First-principles data

monoclinic Fe1 O24 Rh15 [Pc] | r2SCAN+U | formation energy: -1.02 eV/atom
tetragonal Ga4 Ge1 O4 [I-4] | DFT (r2SCAN) | formation energy: -1.34 eV/atom